Calculated properties

V₉O₁₇ in P1̄
functional: r2SCAN+U
free energy of adsorption ΔG_ads of OH: 0.29 eV
overpotential for the oxygen evolution reaction (OER): 1.04 V
free energy change from *OH to *O: 0.58 eV

BaV4O8 in C2/m
functional: r2SCAN+U
free energy of adsorption ΔG_ads of OH: -0.10 eV
overpotential for the oxygen evolution reaction (OER): 1.51 V
free energy change from *OH to *O: 0.34 eV
absolute deviation of the OH* → O* reaction free energy from 1.6 eV: 1.26 eV

Fe8O9 in P-1
functional: r2SCAN+U
free energy of adsorption ΔG_ads of OH: 0.45 eV
overpotential for the oxygen evolution reaction (OER): 0.78 V
free energy change from *OH to *O: 2.01 eV
absolute deviation of the OH* → O* reaction free energy from 1.6 eV: 0.41 eV